* L12 PdPt₃: AM05 (remark: doubtful: it includes the strain energy of another functional's geometry) energy of mixing from Pd and Pt in the Fm-3m structure -22.91 meV/atom
* CdZn₄Se₅ in #119: PBE (remark: doubtful: it includes the strain energy of another functional's geometry) energy of formation -0.60 eV/atom
* Mg₂Mn₂N in #65, point defect Cu_{Mn} (12-fold site), 1 in 12: PBEsol density of states within about 0.4 eV of the Fermi level 0.618 states/eV per atom, spin polarisation near the Fermi level -6.11 %, net spin moment of the cell 3.858 μB, largest spin moment on one atom 3.842 μB
* Si₅CGe₄ in #160: MACE-MPA-0 (machine-learned potential) lowest optical phonon at the zone centre (negative if imaginary) 54.07 cm⁻¹